{"compound": "AgZnAsO4", "space_group": "I-4, no. 82", "system": "(100) face, 7.5 Å thin film", "method": "LDA", "valence band maximum below the vacuum level [eV]": 6.92}